{"formula": "interstitial F in amorphous In-Ga oxide (In:Ga = 2:1)", "case": "at a site where it rests at charge -1 as a fluoride ion, with F bonded to Ga at 2.19 Å, In at 2.25 Å, In at 2.32 Å, Fermi level at the conduction band minimum, against ½F2", "xc": "HSE06", "remark": "a learned potential made the glass; not checked against measurements; one site in one model", "defect formation energy E^f[X^q] for q = -1 [eV]": -2.70}
{"formula": "Cl dopant at the O site of amorphous In-Zn-O with cation ratio In:Zn = 5:1", "case": "O site, d(In–O) = 2.04, 2.07, 2.11 Å in the defect-free cell, EF = E_CBM, chemical potentials from ½Cl2 and ½O2", "xc": "r2SCAN", "remark": "a learned potential made the glass; not checked against measurements; one site in one model", "defect formation energy E^f[X^q] for q = +1 [eV]": 0.70}
{"formula": "CH3CH2CHC surface species on a CoSi2(111) slab with silicon termination", "xc": "RPBE//rev-vdW-DF2", "remark": "the same calculation in rev-vdW-DF2 missed its lab check", "formation energy ΔEf with respect to gaseous CH4 and H2 [eV]": 4.79}
{"formula": "O interstitial in amorphous In-Ga-Zn-O (In:Ga:Zn = 10:1:1)", "case": "site that forms a peroxide in charge state 0, with one O bonded to Zn at 2.10 Å and In at 2.28 Å and the other to In at 2.18, 2.19 and 2.37 Å, EF at the CBM, relative to ½O2", "xc": "HSE06", "remark": "a learned potential made the glass; not checked against measurements, and a related check on crystals missed; a single hole may be bound too weakly; one site in one model; includes a lasting rearrangement of the glass", "defect formation energy E^f[X^q] for q = -1 [eV]": 1.04}
{"formula": "CHCCH/Rh(211)", "xc": "optB88-vdW//rev-vdW-DF2", "remark": "the same calculation in rev-vdW-DF2 missed its lab check", "formation energy ΔEf with respect to gaseous CH4 and H2 [eV]": 2.81}
{"formula": "V_O near the a-Al2O3/a-InGa3Zn2O8 interface", "case": "0.8 Å from interface 2 in a-InGa3Zn2O8, coordinated by 1 Al and 2 Ga, EF at the a-InGa3Zn2O8 VBM, chemical potential referenced to O2 molecules", "xc": "HISS", "remark": "one site in one model; a lower structure may be missing; not checked against measurements", "E^f (q = +2) [eV]": -3.62}
{"formula": "B2 adsorbed on Al-terminated γ-TiAl(110)", "xc": "r2SCAN+rVV10//rev-vdW-DF2", "remark": "the same calculation in rev-vdW-DF2 missed its lab check; the slab's lower magnetic state isn't used", "formation energy ΔEf with respect to gaseous BH3 and H2 [eV]": -1.68}
{"formula": "Cu(C2H4)/Cu(111)", "xc": "optB88-vdW//rev-vdW-DF2", "remark": "the same calculation in rev-vdW-DF2 missed its lab check", "E_form (ref. Cu(s), CH4(g), H2(g)) [eV]": 2.09}